DFT results

Within r2SCAN ΔSCF on r2SCAN+rVV10 geometries, an N atom (bonded to 2 C and Hf; one of 2 alike) of intact adsorbed Hf(NMe2)4 on hydroxylated anatase TiO2(001), with 4.7 terminal OH per nm² (coverage 0.78 per nm²) (remark: not checked against measurements; the real surface's full reconstruction is left out; at best metastable, as a reacted form is lower) is found to have a N 1s binding energy shift relative to N bonded to 2 C and one Hf in gas-phase TDMAH of -0.03 eV, a nitrogen 1s chemical shift (initial-state part, relative to nitrogen bonded to 2 C and Hf in TDMAH vapour) of 1.14 eV and a final-state (FS) term of the N 1s CLS vs. N coordinated by 2 C and Hf in a free TDMAH molecule of -1.17 eV.
Within PBEsol ΔSCF on r2SCAN+rVV10 geometries, an N atom (in C9H17HfN2; bonded to 2 C and Hf, and to Al of the surface; one of 2 alike) of reacted HfCp(NMe2)3 (split into C9H17HfN2 (on Al and N) and C2H6N (on Al)) on AlN(10-10) (clean surface) (adsorbed at a surface density of 0.59 × 10¹⁴ per cm²) (remark: not checked against measurements; other products may be lower) is found to have a core-level N 1s binding-energy shift relative to N bonded to 2 C and Hf in gaseous HfCp(NMe2)3, a mean over 3 such atoms of 0.81 eV.
An N atom (bonded to 4 Ga at 1.86 to 2.01 Å; 3.2 Å from the defect's centre; 4.2 Å into the GaN from the interface at the Ga face (0001) of GaN) at an N vacancy (charge +3; 4.2 Å into the GaN from the interface at the Ga face (0001) of GaN) in a stack of fully strained Al0.25Ga0.75N on (0001) GaN was studied in HSE06 ΔSCF (remark: atoms' shifts narrowly missed their lab check; one small model of the interface; the alloy is an ordered stand-in), where its ΔBE(N 1s) vs. the interior average of defect-free GaN equals 1.32 eV.
Within PBEsol ΔSCF on r2SCAN+rVV10 geometries, an N atom (in C12H29N3Ta; bonded to 2 C and Ta; one of 2 alike) of the adsorbed product of the step O-H* + Ta(NtBu)(NEt2)3 → O-Ta(NtBu)(NEt2)2* + HNEt2 on a-Ta2O5 (4.7 OH/nm²) (adsorbed at a surface density of 0.79 × 10¹⁴ per cm²) (remark: not checked against measurements; one small patch, and a learned potential made the glass; the surface is metastable, as it has a lower form; the product may have lower forms) is found to have a ΔE_B(N 1s) w.r.t. N bonded to 2 C and Ta in gas-phase Ta(NtBu)(NEt2)3 of -1.06 eV.
Within HSE06 ΔSCF on r2SCAN+rVV10 geometries, an N atom (bonded to 3 H, and to Hf of the surface; donating an H bond to O) of intact adsorbed NH3 on pristine monoclinic HfO2(001) (adsorbed at a surface density of 0.95 × 10¹⁴ per cm²) (remark: not checked against measurements; the surface is metastable, as it has a lower form) is found to have a ΔE_B(N 1s) relative to N bound to 3 H in NH3(g) of 0.55 eV.
Within PBEsol ΔSCF on r2SCAN+rVV10 geometries, an N atom (in C4H12NSi; bonded to H, C and Si, and to Ti of the surface) of the adsorbed product of the step SiH2(NHtBu)2 → SiH2(NHtBu)* + NHtBu* on TiN(100) (clean surface) (adsorbed at a surface density of 0.86 × 10¹⁴ per cm²) (remark: not checked against measurements; the program warned about the relaxation's electronic state; the product may have lower forms; the hole is probably overscreened in this small cell) is found to have a core-level N 1s binding-energy shift (relative to N bonded to H, C and Si in gaseous SiH2(NHtBu)2, after adding the adsorbate-free surface's work function) of -1.02 eV.
Within PBEsol ΔSCF on r2SCAN+rVV10 geometries, an N atom (in C11H24N3Zr, which has no bond to the surface; bonded to 2 C and Zr; one of 2 alike) of reacted ZrCp(NMe2)3 (turned into C11H24N3Zr (with H from the slab, with no bond to the surface)) on Ru(0001) with 1 ML of H in fcc sites (adsorbed at a surface density of 0.99 × 10¹⁴ per cm²) (remark: not checked against measurements; other products may be lower; the hole is probably overscreened in this small cell; a charge-transfer final state, so the main line may lie higher) is found to have a core-level N 1s binding-energy shift (relative to N bonded to 2 C and Zr in gaseous ZrCp(NMe2)3, a mean over 3 such atoms, after adding the adsorbate-free surface's work function) of 1.35 eV.
Within r2SCAN ΔSCF on HSE06 geometries, an N atom (bonded to 1 H at 1.02 Å and 2 Si at 1.71 to 1.76 Å; 3.2 Å from the defect's centre; 0.2 Å into the amorphous Si3N4 from the interface) at interstitial H (charge +1; 0.9 Å into the amorphous Si3N4 from the interface) in a stack of Si3N4 layer on the (001) surface of silicon (remark: atoms' shifts narrowly missed their lab check; one small model of the interface; a bond of the stack has broken) is found to have a N 1s core-level shift relative to the same atom in the defect-free structure of 2.45 eV.